DFT results

## amorphous SiO2 with 4.1 Si-CH3 per nm², C atom (in a molecule with no bond to the surface; bonded to 3 H and N; one of 6 alike) of intact adsorbed ZrCp(NMe2)3, coverage 0.69 per nm²
r2SCAN on r2SCAN+rVV10 geometries results
remark: one small patch, and a learned potential made the glass
ground-state Bader charge of C: 0.33 e
q_Bader(C) with the core hole (hole charge included): -0.76 e
number of electrons gained by the adsorbate on core-hole formation from Bader analysis, which overestimates the charge transfer: 0.04
spread of initial-state C 1s binding-energy shifts over like sites (maximum minus minimum): 0.19 eV

## amorphous HfO2 with 6.7 OH per nm², C atom (bonded to 3 F and C) of intact adsorbed CF3COOH, coverage 0.84 per nm²
r2SCAN on r2SCAN+rVV10 geometries results
remark: one small patch, and a learned potential made the glass; at best metastable, as a reacted form is lower; a bond of the surface opens
ground-state Bader charge of C: 1.86 e
q_Bader(C) with the core hole (hole charge included): 0.92 e
number of electrons gained by the adsorbate on core-hole formation from Bader analysis, which overestimates the charge transfer: 0.21

## bare a-InGaZnO4 surface, C atom (bonded to 3 H and N; one of 6 alike) of intact adsorbed In(NMe2)3, coverage 0.86 per nm²
r2SCAN on r2SCAN+rVV10 geometries results
remark: one small patch, and a learned potential made the glass
ground-state Bader charge of C: 0.36 e
q_Bader(C) with the core hole (hole charge included): -0.78 e
number of electrons gained by the adsorbate on core-hole formation from Bader analysis, which overestimates the charge transfer: 0.16
spread of initial-state C 1s binding-energy shifts over like sites (maximum minus minimum): 0.69 eV

## bare Ir(111), C atom (bonded to 3 H and C; C-C 1.53 Å) of intact adsorbed Ru(EtCp)2, coverage 0.98 per nm²
r2SCAN on r2SCAN+rVV10 geometries results
remark: partly dissociated, with a bond stretched by over 18%; at best metastable, as a reacted form is lower; the hole is probably overscreened in this small cell; a charge-transfer final state, so the main line may lie higher
q_Bader(C) with the core hole (hole charge included): -1.13 e
number of electrons gained by the adsorbate on core-hole formation from Bader analysis, which overestimates the charge transfer: 0.53